Crystal, Symmetry, Case, Method, Remark, Result
Ga5As3Se3, #25, -, HSE, -, bulk modulus B 49 GPa
Ag2Al, Cm, "(010) surface, 7.3 Å film", HSE, doubtful: it includes the strain energy of another functional's geometry, E_surf 0.97 J m⁻²